Computed values

At the PBEsol+DMFT level, a neutral C interstitial in Fe3ZnAl4 in P4/mmm (32-atom cell) shows a long-time d-shell moment in the paramagnet (maximum over sites) of 0.959 μ_B and a largest instantaneous d-electron local moment of 1.853 μ_B. At the PBEsol+DMFT level, neutral iridium on the iron site in Ir6FeW in No. 123 (32-atom cell) shows a long-time d-shell moment in the paramagnet (maximum over sites) of 2.531 μ_B and a largest instantaneous d-electron local moment of 2.782 μ_B. At the PBEsol+DMFT level, lithium replacing silicon (site 2 of 3) in Fe11Si5 in No. 221 (1 in 10) shows a long-time d-shell moment in the paramagnet (maximum over sites) of 2.345 μ_B and a largest instantaneous d-electron local moment of 2.615 μ_B. According to PBEsol+DMFT, chromium replacing titanium (site 1 of 2) in NbTi2HfN4 in No. 99 (1 in 8) has a long-time d-shell moment in the paramagnet (maximum over sites) of 1.636 μ_B and a largest instantaneous d-electron local moment of 2.328 μ_B. According to PBEsol+DMFT, a neutral Fe-on-Al antisite (site 2 of 2) in Sc12FeAl3 in P4/mmm (32-atom cell) has a long-time d-shell moment in the paramagnet (maximum over sites) of 2.044 μ_B and a largest instantaneous d-electron local moment of 2.501 μ_B. At the PBEsol+DMFT level, neutral nickel on the antimony site in InNi2CoSb in No. 187 (30-atom cell) shows a long-time d-shell moment in the paramagnet (maximum over sites) of 0.486 μ_B and a largest instantaneous d-electron local moment of 1.443 μ_B. According to PBEsol+DMFT, Ti3VC2N2 in P4/mmm has a long-time d-shell moment in the paramagnet (maximum over sites) of 0.300 μ_B and a largest instantaneous d-electron local moment of 1.752 μ_B. At the PBEsol+DMFT level, the (110) surface of Ni2Ge3O8 in C2/m (14.6 Å film) shows a long-time d-shell moment in the paramagnet (maximum over sites) of 1.906 μ_B and a largest instantaneous d-electron local moment of 1.934 μ_B.